DFT results

When (001)-oriented polar orthorhombic Hf<sub>0.5</sub>Zr<sub>0.5</sub>O<sub>2</sub> (space group Pca2_1) between short-circuited titanium-terminated TiN(111) electrodes (8 cation planes thick, ordered alloy, rock-salt TiN strained to fit the film, abrupt single-domain model, polarization counted from cubic fluorite, polarized from bottom to top, with one added O atom between cation planes 1 and 2 from the bottom, one per 79 Å², neutral cell) is calculated with r2SCAN+rVV10 (remark: not checked against measurements; the film became distorted at an interface), the closest O–Zr separation for the added O after ionic relaxation is 2.07 Å, the distance from the added O to the nearest O (after relaxation) is 2.26 Å and the closest O–Hf separation for the added O after ionic relaxation is 2.10 Å.